Ca-Zr co-doped wurtzite AlN with 16.7% Ca and 16.7% Zr on the cation sites ((0001) film, +3% epitaxial strain, one Al32Ca8Zr8N48 SQS supercell) was studied in r²SCAN+rVV10 (remark: this method missed its lab check), where its k_t^2 equals 23.1 %. Within DFT (LDA), hexagonal wurtzite GaN with a cation-site Zn fraction of 2.08% and an anion-site O fraction of 2.08% (fully relaxed, single Ga47ZnN47O SQS) (remark: not checked against measurements) is found to have a k_t^2 of 1.7 %. Within DFT (r2SCAN), wurtzite-structure Al0.67Sc0.33N with 6.25% cation-site occupancy by germanium and 2.08% charge-compensating metal-site vacancies (fully relaxed, single Al28Sc16Ge3N48 SQS) (remark: the same calculation in r2SCAN+rVV10 missed its lab check) is found to have a k_t^2 of 19.7 %. wurtzite-structure Zn0.67Mg0.33O with 2.08% cation-site occupancy by germanium and 2.08% charge-compensating metal-site vacancies (fully relaxed, single Zn30Mg16GeO48 SQS) was studied in r²SCAN+rVV10 (remark: not checked against measurements), where its k_t^2 equals 13.2 %. anion-substituted WZ AlN ([P] = 2.08% of anions) (Al48PN47 supercell, zero stress) was studied in DFT (r2SCAN) (remark: the same calculation in r2SCAN+rVV10 missed its lab check), where its k_t^2 equals 6.4 %. Mg-Ta co-doped wurtzite AlN with 16.7% Mg and 8.33% Ta on the cation sites (fully relaxed, single Al36Mg8Ta4N48 SQS) was studied in DFT (r2SCAN) (remark: the same calculation in r2SCAN+rVV10 missed its lab check), where its k_t^2 equals 10.4 %. Mg-Ti co-doped wurtzite AlN with 8.33% Mg and 8.33% Ti on the cation sites ((0001) film, 0% epitaxial strain, one Al40Mg4Ti4N48 SQS supercell) was studied in DFT (LDA) (remark: the same calculation in r2SCAN+rVV10 missed its lab check), where its k_t^2 equals 11.9 %. Within DFT-PBEsol, wurtzite GaN with 33.3% La on the cation sublattice ((0001) film, 0% epitaxial strain, one Ga32La16N48 SQS supercell) (remark: not checked against measurements) is found to have a k_t^2 of 3.4 %.